1. Ag2SiTe3 (Cc), (010) surface, 19.9 Å film: DFT (r2SCAN) surface energy σ 0.3 J/m2
2. Pb2TiNbO6 (P4/mmm), Sn substituting for Pb, 1 in 8: hybrid DFT (HSE06) electronic density of states near the Fermi level (within about 0.4 eV) 0.238 states/eV per atom
3. LaRuRhAs<sub>2</sub> (I-4m2), neutral La antisite on the Ru site (La<sub>Ru</sub>), 25-atom supercell: DFT (r2SCAN) electronic density of states near the Fermi level (within about 0.4 eV) 0.494 states/eV per atom
4. orthorhombic Mo12IrNiAl2 (Pmm2), neutral aluminum vacancy defect (site 1 of 2), pure-element reservoirs, 32-atom supercell: hybrid DFT (HSE06) (remark: doubtful: it includes the strain energy of another functional's geometry) defect formation enthalpy ΔH<sub>f</sub> 4.4 eV
5. Y5Te, (110) film, about 13 Å thick, with Lu for the outermost Y: hybrid DFT (HSE06) theoretical band gap 0.0 eV
6. AlSiP<sub>3</sub> (Pnma), (100) surface, t<sub>film</sub> = 5.9 Å: DFT (r2SCAN) (remark: doubtful: the cells may differ in a second way, such as a distortion that only some of them made, so their differences needn't come from the stated change) theoretical E<sub>g</sub>^dir 1.620 eV
7. ScFeCo<sub>2</sub>C (P4/mmm): DFT (PBEsol) electronic density of states near the Fermi level (within about 0.4 eV) 0.678 states/eV per atom, spin polarization ratio near the Fermi energy -25.49 %, isotropic shear modulus μ (Hill approximation) 121.8 GPa, Young's modulus (Voigt–Reuss–Hill average) 311.4 GPa, single-crystal elastic constant C11 443.9 GPa, single-crystal elastic constant C12 128.9 GPa
8. BeZn<sub>4</sub>Te<sub>5</sub> (R3m), Li-on-Zn substitution (Li<sub>Zn</sub>) (site 3 of 4), site fraction 1/16: hybrid DFT (HSE06) theoretical largest gap near E<sub>F</sub> 2.478 eV, theoretical energy gap between occupied and unoccupied states 0.000 eV